{"formula": "C4Cl3CoO4Si", "sg": "R3, no. 146", "case": "at 3 gigapascals", "xc": "rVV10", "mean electron mass [m_e]": 2.85}